Computed values

Experimentally, CuAlS2 (chalcopyrite, I-42d) has a refractive index of 2.4. According to DFT-PBEsol, CuAlS₂ (copper aluminum sulfide) (P6₃/mmc, #194) has a photon energy at which the absorption coefficient reaches 10 μm⁻¹ of 2.556 eV, a spectral reflectance at 589 nm of 28.11 %, a refractive index at 589 nm of 3.245, an imaginary refractive index (589 nm) of 0.188, a refractive index at 193 nm of 2.638 and an imaginary refractive index (193 nm) of 1.911.